{"formula": "ordered In0.125Al0.875Sb", "sg": "#31", "xc": "r²SCAN+rVV10", "bulk modulus B0 [GPa]": 56}
{"formula": "K2Ni2Ti2O7", "sg": "#162", "xc": "r²SCAN+U", "bulk modulus B0 [GPa]": 110}